DFT results

Al2GaP2As in I4mm was studied in r²SCAN, where its mean density of states in a window of roughly ±0.2 eV centred on EF equals 0.384 states/eV per atom.
Within r²SCAN+rVV10, In2PdAu3Sn3 in P3m1 is found to have a mean density of states in a window of roughly ±0.2 eV centred on EF of 0.337 states/eV per atom.
LaFe2CoC in P4/mmm was studied in r²SCAN, where its mean density of states in a window of roughly ±0.2 eV centred on EF equals 0.677 states/eV per atom, its spin polarisation in the vicinity of the Fermi level equals -83.10 %, its Hill-averaged shear modulus GH equals 17.18 GPa, its E_VRH equals 49.34 GPa, its elastic stiffness constant C11 equals 210.4 GPa and its elastic stiffness constant C12 equals 89.50 GPa.
MnAu4Mg3 in I4/mmm (+2.25% biaxial strain parallel to (001)) was studied in r²SCAN, where its mean density of states in a window of roughly ±0.2 eV centred on EF equals 0.313 states/eV per atom, its spin polarisation in the vicinity of the Fermi level equals -13.71 %, its highest spin moment of any atom equals 4.210 μ_B, its strain energy per atom equals 2.877 meV atom⁻¹ and its mean in-plane stress (negative in compression) equals 1.245 GPa.
Pb2MgSn2Se5 in R-3m (using the Pb2MgSn2S5 cell parameters) was studied in GGA-PBEsol, where its mean density of states in a window of roughly ±0.2 eV centred on EF equals 0.062 states/eV per atom.
HfMnIrRh in F-43m was studied in GGA-PBEsol, where its mean density of states in a window of roughly ±0.2 eV centred on EF equals 0.333 states/eV per atom, its average band velocity magnitude at EF equals 3.879 10⁵ m/s, its spin polarisation in the vicinity of the Fermi level equals -42.64 %, its Hill-averaged shear modulus GH equals 69.02 GPa, its E_VRH equals 186.8 GPa and its elastic stiffness constant C11 equals 256.4 GPa.
Within GGA-PBEsol, Zr5Mn4Ru in P4/mmm (using the Nb5Mn4Ru cell parameters) (remark: doubtful) is found to have a mean density of states in a window of roughly ±0.2 eV centred on EF of 0.941 states/eV per atom and a spin polarisation in the vicinity of the Fermi level of -25.69 %.
Within HSEsol, TiGa7 in Fm-3m (-0.5% biaxial strain in the (001) plane) is found to have a mean density of states in a window of roughly ±0.2 eV centred on EF of 0.454 states/eV per atom, a strain energy per atom of 0.278 meV atom⁻¹ and a mean in-plane stress (negative in compression) of -0.503 GPa.
WCo2Zn in P4/mmm was studied in HISS+SOC, where its mean density of states in a window of roughly ±0.2 eV centred on EF equals 0.447 states/eV per atom and its average band velocity magnitude at EF equals 6.271 10⁵ m/s.
Mg6MnAs2 in P-62m was studied in TM, where its mean density of states in a window of roughly ±0.2 eV centred on EF equals 0.527 states/eV per atom, its spin polarisation in the vicinity of the Fermi level equals -56.60 % and its highest spin moment of any atom equals 3.610 μ_B.
Within HSE06, PuPd3C in Pm-3m is found to have a mean density of states in a window of roughly ±0.2 eV centred on EF of 1.106 states/eV per atom, a spin polarisation in the vicinity of the Fermi level of 58.31 % and a highest spin moment of any atom of 4.889 μ_B.
Within LDA, ScPdCu3Ni in R3m (biaxially strained by +1.5% in the (0001) plane, cell otherwise fixed) is found to have a mean density of states in a window of roughly ±0.2 eV centred on EF of 0.443 states/eV per atom.
Ti5Co4Pt in P4/mmm was studied in rMS-RPBEl, where its mean density of states in a window of roughly ±0.2 eV centred on EF equals 0.746 states/eV per atom, its spin polarisation in the vicinity of the Fermi level equals 49.86 % and its highest spin moment of any atom equals 1.086 μ_B.
Within HSE06, Fe4PtPdNi2 in Cmmm (external pressure of 2.5 GPa) is found to have a mean density of states in a window of roughly ±0.2 eV centred on EF of 0.425 states/eV per atom, a spin polarisation in the vicinity of the Fermi level of -55.72 % and a highest spin moment of any atom of 3.296 μ_B.
Within r²SCAN+D3(BJ), Ta6Te3S in Amm2 (external pressure of 6 GPa) is found to have a mean density of states in a window of roughly ±0.2 eV centred on EF of 0.592 states/eV per atom.
Within r²SCAN, PtSnMoSe6 in P3m1 is found to have a mean density of states in a window of roughly ±0.2 eV centred on EF of 0.180 states/eV per atom.
Within TM, Hf4AuCdC2 in P-6m2 (on the lattice of Hf4AuZnC2) is found to have a mean density of states in a window of roughly ±0.2 eV centred on EF of 0.498 states/eV per atom.
Within HSE06, Co4Pt4Ni in I4/mmm is found to have a mean density of states in a window of roughly ±0.2 eV centred on EF of 0.459 states/eV per atom, a spin polarisation in the vicinity of the Fermi level of -38.08 % and a highest spin moment of any atom of 2.243 μ_B.
Within mBEEF, Sc3SiS2 in Immm is found to have a mean density of states in a window of roughly ±0.2 eV centred on EF of 0.289 states/eV per atom.
Within r²SCAN+SOC, PtPd2Se6 in C2/m is found to have a mean density of states in a window of roughly ±0.2 eV centred on EF of 0.314 states/eV per atom.
Within TM, cubic Laves phase NbCr2 (uniaxial [110] strain of +2%, laterally clamped) is found to have a mean density of states in a window of roughly ±0.2 eV centred on EF of 1.105 states/eV per atom.
LuAsSb in P4/nmm (using the CeAsSb cell parameters) was studied in TM (remark: doubtful: the cell isn't fully relaxed), where its mean density of states in a window of roughly ±0.2 eV centred on EF equals 0.655 states/eV per atom.
W2IrPtNi2 in P4mm was studied in HLE17 (remark: doubtful), where its mean density of states in a window of roughly ±0.2 eV centred on EF equals 0.919 states/eV per atom.
Within MS-B86bl, Co5Ga4Al in P4/mmm (ε_[110] = +0.75%, uniaxial) (remark: doubtful: the average over energy may be far from the value at the Fermi level itself, and can even change the other way) is found to have a mean density of states in a window of roughly ±0.2 eV centred on EF of 0.569 states/eV per atom.